Simulation summary

crystal; space group; system; functional; remark; result
InGaZnO4; P2/m; Sn on Ga's site next to a vacancy of Ga, Ga and Zn ordered in rows, charge -1, spin 1/2, about C1 symmetry, nucleus: Zn with 4 O at 1.96 to 1.99 Å, 1.99 Å from the atom with the most spin; DD-PBE0 on HSE06 geometries; this charge is never the stable one; "zinc-67 nuclear quadrupole coupling constant (NQCC) 10.6 MHz; site spin magnetisation (Voronoi-cell integration) 0.003 electrons"
dangling bond on a Ga atom back-bonded to two As and one O, near the interface between Al2O3 and GaAs(001) terminated by Ga; -; 0.5 Å into the GaAs from interface 2, the lower cation-terminated (001) face of GaAs against Al2O3, total charge 0, reaction: Ga• + H2O → Ga-OH + H; r2SCAN+rVV10; "one path at one site in one model; the released atom ends up bonded, not free; not checked against measurements"; saddle-point energy relative to the neutral dangling bond and H2O at infinite separation 0.18 eV
a free-standing (-111) film of 6 cation layers cut from monoclinic (P21/c) ZrO2; -; bare, doped with 2 Gd for Zr and 1 O vacancy per 44 Å² cell, dopants in the outermost cation layer; LDA on r2SCAN+rVV10 geometries; the same calculation in r2SCAN+rVV10 missed its lab check; energy of segregation from the middle of the film (negative if exothermic) -1.023 eV per Gd
dissociative attachment process e + SiCl2(NCO) → Cl⁻ + SiCl(NCO) in the gas phase; -; -; r2SCAN-D4//ωB97X-D3(BJ); not checked against measurements; reaction threshold energy from thermochemistry at 0 K -0.39 eV